[r2SCAN+rVV10] freestanding anatase (I41/amd) TiO2 (100) slab with 8 cation layers, +2% in-plane biaxial strain, unpassivated (remark: not checked against measurements): σxx of the identically strained bulk (x ∥ 3.85 Å in-plane lattice vector, tensile > 0) = 6.85 GPa, tension-positive in-plane stress of the strain-matched bulk at right angles to the 3.85 Å cell edge = 4.20 GPa, magnitude of the in-plane shear stress along the 3.85 Å cell edge in the bulk crystal at the same strain = 0.00 GPa, diagonal component of the surface stress tensor along the 3.85 Å cell edge (tension positive) = 2.31 N/m, τ⊥ (surface stress normal to the 3.85 Å cell edge, tension positive) = 1.15 N/m, magnitude of the surface shear stress along the 3.85 Å cell edge = 0.00 N/m